First-principles data

Crystal & System & Theory & Remark & Ground-state QTAIM charge of Hf [e] & net Bader charge of the core-ionized hafnium atom, core-hole charge included [e] & Spread of the Hf 4f7/2 initial-state shifts across like atoms (highest minus lowest) [eV] \\
\hline
HfO₂ (amorphous, 6.7 surface F per nm²) & surface Hf atom (bonded to 5 O and F; 3.2 Å below the surface's top heavy atom; one of 2 alike) & r2SCAN on r2SCAN+rVV10 geometries & one small patch, and a learned potential made the glass; the surface is metastable, as it has a lower form & 2.65 & 2.80 & 0.06 \\